MgCoNi (space group Imma) by DFT-r2SCAN => B_0 128 GPa